First-principles data

formula  space group  case  method  remark  result
GaAl$_5$As$_6$  #25  -  PET-OMat-S+D3(BJ) (machine-learned potential)  -  V/N 22.8 Å3/atom
Fe$_3$Pt$_2$Ni$_5$  #12  -  EAM (force field)  -  VRH shear modulus G 56.65 GPa; Young's modulus (Voigt–Reuss–Hill average) 153.6 GPa; ν (Hill average) 0.356; longitudinal wave velocity of the polycrystalline aggregate 4.542 km/s; polycrystalline shear wave velocity 2.148 km/s; elastic Debye temperature θ$_D$ 318.7 K
Mg$_2$BiTe$_2$  #194  -  PBE+D3(BJ)  -  density 6.023 g/cm^3; mean distance to the closest neighbouring atom 2.870 Å; lattice parameter a 4.444 Å; cell parameter along the c axis 16.53 Å; average Bi-site bond length (6 nearest neighbors) 3.089 Å
Co2Si5  P4/mmm  -  MACE-MPA-0 (machine-learned potential)  -  V/N 13.0 Å3/atom
Sb2S3  -  sheet  LDA  -  electron effective mass 0.19 m_0
carbon  -  ultrathin sheet, strained +0.8% along both in-plane axes  GFN1-xTB (tight binding)  without LO-TO splitting  highest optical phonon frequency at Γ 1454 cm^-1
Cd$_2$Zn$_4$S$_3$Te$_3$  #8  ε$_{biax}$ = +2% in the (001) plane  Stillinger-Weber (force field)  -  strain energy 6.573 meV/atom; mean in-plane stress σ$_∥$ (positive = tensile) 2.021 GPa
Cs2AgInF6  Fm-3m  on the lattice of Cs2NaInF6  PBEsol  without LO-TO splitting  highest optical phonon frequency at Γ 496 cm^-1
Ga$_2$AlAs$_2$Sb  #8  [001]–[010] shear strain: +1.5%  PBE  doubtful: the gap is so narrow that the bands may be crossed or inverted  theoretical E$_g$ 0.11 eV
B1 titanium carbide  -  -  PBE  -  density of electronic states g(E) within roughly 0.2 eV on either side of the Fermi level 0.150 states/eV per atom
Li2TaNbO6  R-3  +1.5% uniaxial strain along [1-100]  PBE  -  strain energy 1.473 meV/atom; uniaxial stress σ (positive in tension) 3.174 GPa
SiC  P3m1  -0.75% biaxial strain in the (0001) plane  PBE  -  lattice strain Δd/d$_0$ of the (0001) planes 0.144 %